We ran LAK on r²SCAN geometries on an In atom (bonded to 6 O; 3.42 Å from the defect) at interstitial H (charge -1; as H on metal; nearest metals Zn at 1.8 Å, In at 2.0 Å, Zn at 2.1 Å, Ga at 3.1 Å and Ga at 3.4 Å) in amorphous InGaZnO4 (cooled at 3 K/ps) (remark: such values missed their lab check, which had only other elements; a learned potential made the glass; usually not the lowest form at this charge; includes a lasting rearrangement of the glass) and found that its ¹¹⁵In quadrupolar coupling constant C_Q is 100 MHz.